r²SCAN predicts that monoclinic TeSePtS6 (#8) (remark: doubtful: it includes the strain energy of another functional's geometry) has a heat of formation of -0.01 eV atom⁻¹.
GGA-PBEsol gives monoclinic SrCuIn (#12) a heat of formation of -0.26 eV atom⁻¹.
PET-OMAD-S+D3(BJ) (machine-learned potential) predicts that tetragonal AgAlCl4 (#82) (remark: doubtful: it relaxed to a cell whose proportions differ from the given one's by over 8%) has a heat of formation of -1.21 eV atom⁻¹.
GGA-PBEsol gives cubic ordered Co3Si0.5Ge0.5 (#225) a heat of formation of -0.21 eV atom⁻¹.